crystal & space group & functional & incompressibility [GPa] \\
\hline
zinc chromate & No. 63 & r²SCAN+rVV10 & 84 \\